Computed values

Compound, Case, Theory, Remark, Result
amorphous In-Zn oxide (In:Zn = 5:1), "O atom (bonded to 4 In at 2.11 to 2.44 Å), defect-free, quenched sample 4", HSE06 on r2SCAN geometries, such values missed their lab check; a learned potential made the glass, nuclear quadrupole coupling constant C_Q of ¹⁷O 2.24 MHz
amorphous gallium zinc oxide with an atomic Ga:Zn ratio of 5:1, "O atom (bonded to 3 Ga; 3.42 Å from the defect) at an O vacancy (charge +2; the missing O was bonded to 2 Ga and 1 Zn; nearest metals Ga at 2.0 Å, Ga at 2.1 Å, Zn at 2.5 Å, Ga at 3.6 Å and Zn at 3.7 Å)", LAK on r2SCAN geometries, such values missed their lab check; a learned potential made the glass, nuclear quadrupole coupling constant C_Q of ¹⁷O 4.33 MHz
amorphous In2O3, "O atom (bonded to 4 In; 3.44 Å from the defect) at an O vacancy (charge 0; the missing O was bonded to 3 In; nearest metals In at 1.8 Å, In at 2.0 Å, In at 2.6 Å, In at 3.5 Å and In at 3.8 Å)", HSE06 on r2SCAN geometries, such values missed their lab check; a learned potential made the glass; the structure isn't a minimum in HSE06, nuclear quadrupole coupling constant C_Q of ¹⁷O -2.17 MHz
a-Ga2O3, "O atom (bonded to 3 Ga at 1.81 to 1.93 Å), quenched sample no. 8, free of defects", HSE06 on r2SCAN geometries, such values missed their lab check; a learned potential made the glass, nuclear quadrupole coupling constant C_Q of ¹⁷O 5.37 MHz
"amorphous mixed oxide of indium, gallium and zinc in the atomic proportions 5:1:6", "O atom (bonded to 3 In; to 4 In without the defect; 2.75 Å from the defect) at an O vacancy with one H 2.7 Å away (charge -1; as H on metal; the missing O was bonded to 1 In, 1 Ga and 1 Zn; the metals nearest to the vacant site are Ga at 1.6 Å, Zn at 1.7 Å, In at 2.3 Å, Zn at 3.2 Å and Zn at 3.7 Å)", LAK on r2SCAN geometries, "such values missed their lab check; a learned potential made the glass; it may ionize in a larger cell; metals trap two of the electrons, and in HSE06 such forms are almost never as stable as charge +1", nuclear quadrupole coupling constant C_Q of ¹⁷O 4.88 MHz
amorphous indium zinc oxide with an atomic In:Zn ratio of 2:1, "O atom (bonded to 2 In and 2 Zn at 1.97 to 2.18 Å), quenched sample no. 6, free of defects", HSE06 on r2SCAN geometries, such values missed their lab check; a learned potential made the glass, nuclear quadrupole coupling constant C_Q of ¹⁷O -2.53 MHz
"amorphous mixed oxide of indium, gallium and zinc in the atomic proportions 3:2:1", "O atom (bonded to 2 In, 1 Ga and 1 Zn at 1.97 to 2.19 Å), quenched sample no. 6, free of defects", DFT (r2SCAN), such values missed their lab check; a learned potential made the glass, nuclear quadrupole coupling constant C_Q of ¹⁷O 1.79 MHz; asymmetry parameter η of the electric field gradient tensor 0.57
amorphous In-Ga oxide (In:Ga = 1:1), "O atom (bonded to 1 In and 2 Ga; 2.94 Å from the defect) at an O vacancy holding two H (charge 0; as two H on metals; the missing O was bonded to 2 In and 1 Ga; nearest metals Ga at 1.7 Å, In at 2.2 Å, In at 2.2 Å, In at 3.6 Å and Ga at 3.7 Å)", LAK on r2SCAN geometries, such values missed their lab check; a learned potential made the glass, nuclear quadrupole coupling constant C_Q of ¹⁷O 4.99 MHz
a-InGaZnO4 at a low density of 4.75 g/cm³, "O atom (bonded to 1 Ga and 2 Zn; 3.12 Å from the defect) at two interstitial H from a split H2 (charge 0; as one H on metal and a hydroxyl; the metals nearest to either H are Zn at 1.6 Å, Ga at 2.5 Å, Zn at 2.5 Å, Ga at 3.2 Å and In at 3.7 Å)", HSE06 on r2SCAN geometries, such values missed their lab check; a learned potential made the glass, nuclear quadrupole coupling constant C_Q of ¹⁷O 3.92 MHz
amorphous indium zinc oxide with an atomic In:Zn ratio of 1:5, "O atom (bonded to 4 Zn; 3.46 Å from the defect) at an O vacancy (charge +2; the missing O was bonded to 4 Zn; nearest metals Zn at 2.0 Å, Zn at 2.1 Å, Zn at 2.3 Å, Zn at 2.5 Å and Zn at 3.3 Å)", LAK on r2SCAN geometries, such values missed their lab check; a learned potential made the glass; includes a lasting rearrangement of the glass, nuclear quadrupole coupling constant C_Q of ¹⁷O -2.79 MHz
"amorphous mixed oxide of indium, gallium and zinc in the atomic proportions 10:1:1", "O atom (bonded to 2 In and 1 Zn; 2.89 Å from the defect) at an O vacancy with one H 2.6 Å away (charge -1; as H on metal; the missing O was bonded to 3 In; the metals nearest to the vacant site are In at 1.9 Å, In at 2.2 Å, In at 2.3 Å, In at 2.9 Å and Zn at 3.2 Å)", DFT (r2SCAN), "such values missed their lab check; a learned potential made the glass; it may ionize in a larger cell; metals trap two of the electrons, and in HSE06 such forms are almost never as stable as charge +1", nuclear quadrupole coupling constant C_Q of ¹⁷O 4.85 MHz; asymmetry parameter η of the electric field gradient tensor 0.45
"amorphous mixed oxide of indium, gallium and zinc in the atomic proportions 3:1:1", "O atom (bonded to 1 In, 1 Ga and 1 Zn; 3.22 Å from the defect) at an O vacancy holding one H (charge -1; as H on metal; the missing O was bonded to 4 In; nearest metals In at 2.1 Å, In at 2.1 Å, In at 2.5 Å, In at 2.6 Å and In at 2.8 Å)", LAK on r2SCAN geometries, "such values missed their lab check; a learned potential made the glass; it may ionize in a larger cell; metals trap two of the electrons, and in HSE06 such forms are almost never as stable as charge +1", nuclear quadrupole coupling constant C_Q of ¹⁷O 4.34 MHz